Calculated properties

Crystal, Space group, Method, Remark, ΔHf [eV atom⁻¹]
V1 W1 Zr1, "Imma, no. 74", PET-OMAD-S (machine-learned potential), -, -0.08
Al1 La1 Zn1, "P6_3mc, no. 186", BLYP, doubtful: it includes the strain energy of another functional's geometry, -0.51